Simulation summary

Formula	Symmetry	System	Functional	Remark	Result
Ru(0001) surface with a cyclopentadienyl adlayer	-	A = 1.02 nm²	rev-vdW-DF2	-	work function at an adsorbate density of 3.9 nm⁻² 3.60 eV; mean Bader charge per adsorbate at 3.9 per nm² -0.51 e
orthorhombic TiSi	Pnma	free-standing [010] NW (diameter 0.45 nm), 4 atoms/cell, cell formula Ti2Si2	PBEsol on rescaled r2SCAN geometries	this method missed its lab check on elements' work functions	work function Φ 3.84 eV
pseudomorphic Re on Nb(110)	-	2 monolayers	r2SCAN+rVV10	-	WF 4.80 eV; d_min(first layer–Nb_sub) 2.74 Å; atoms-in-molecules (AIM) charge per atom of the first layer -0.29 e; surface-layer spin moment per atom, magnitude, from Hirshfeld analysis 0.00 μ_B; top-layer ε_d relative to E_F -0.63 eV
pseudomorphic Zn on Ag(100)	-	3 monolayers	r2SCAN+rVV10	-	WF 4.15 eV; d_min(first layer–Ag_sub) 2.74 Å; atoms-in-molecules (AIM) charge per atom of the first layer 0.14 e; surface-layer spin moment per atom, magnitude, from Hirshfeld analysis 0.00 μ_B